A Co atom (in C7H5CoO2; bonded to 7 C) of reacted CoCp(CO)2 (inserted into a surface Si-Si bond) on Si(100)-(2×1), with one F on each dimer atom (coverage 0.85 per nm²) was studied in r²SCAN+rVV10 (remark: other products may be lower), where its d$_{min}$(Co–C) equals 1.74 angstrom, its distance from Co to its farthest bonded C neighbor equals 2.09 angstrom and its z coordinate relative to the highest non-hydrogen atom of the slab without adsorbate equals 1.5 angstrom.
A Co atom (in C2CoNO3; bonded to 2 C and N, and to 2 Al of the surface) of reacted Co(CO)3(NO) (split into C2CoNO3 (on Al and Ru) and CO (on Ru)) on clean RuAl(110) (adsorbed at an areal density of 1.00/nm²) was studied in r²SCAN+rVV10 (remark: other products may be lower), where its d$_{min}$(Co–C) equals 1.76 angstrom, its distance from Co to its farthest bonded C neighbor equals 1.92 angstrom, its bonded Co–N distance equals 1.80 angstrom, its shortest Co–Al_surf bond distance equals 2.41 angstrom, its longest Co–Al(surf) bond length equals 2.52 angstrom and its z coordinate relative to the highest non-hydrogen atom of the slab without adsorbate equals 1.8 angstrom.
Within r²SCAN+rVV10, a Co atom (bonded to 7 C, and to 3 Mo of the surface) of intact adsorbed CoCp(CO)2 on bare Mo(110) (coverage 0.89 per nm²) is found to have a d$_{min}$(Co–C) of 1.91 angstrom, a distance from Co to its farthest bonded C neighbor of 2.09 angstrom, a shortest Co–Mo_surf bond distance of 2.59 angstrom, a longest Co–Mo(surf) bond length of 2.78 angstrom and a z coordinate relative to the highest non-hydrogen atom of the slab without adsorbate of 2.1 angstrom.
Within r²SCAN+rVV10, a Co atom (in C6H5CoO; bonded to 6 C, and to 3 W of the surface) of reacted CoCp(CO)2 (split into C6H5CoO (on W) and CO (on W)) on bare W(110) (coverage 0.88 per nm²) (remark: other products may be lower) is found to have a d$_{min}$(Co–C) of 1.95 angstrom, a distance from Co to its farthest bonded C neighbor of 2.09 angstrom, a shortest Co–W_surf bond distance of 2.42 angstrom, a longest Co–W(surf) bond length of 3.19 angstrom and a z coordinate relative to the highest non-hydrogen atom of the slab without adsorbate of 1.9 angstrom.